Simulation summary

* Ga$_2$S$_2$Se quintuple layer of α-In$_2$Se$_3$ type (Se-Ga-S-Ga-S from the top), the polar form is the one with its fourfold metal below, uniform polarization reversal at fixed lattice, starting with the fourfold metal below and sixfold above, s is the path length over all atoms: r²SCAN+rVV10 (remark: not checked against measurements) electrostatic potential offset of the upper vacuum from the lower vacuum at path coordinate s = 0.35 Å -1.26 V, electrostatic potential offset of the upper vacuum from the lower vacuum at path coordinate s = 0.67 Å -1.09 V, electrostatic potential offset of the upper vacuum from the lower vacuum at path coordinate s = 0.99 Å -0.83 V, electrostatic potential offset of the upper vacuum from the lower vacuum at path coordinate s = 1.31 Å -0.54 V, electrostatic potential offset of the upper vacuum from the lower vacuum at path coordinate s = 1.72 Å -0.15 V, electrostatic potential offset of the upper vacuum from the lower vacuum at path coordinate s = 2.07 Å 0.16 V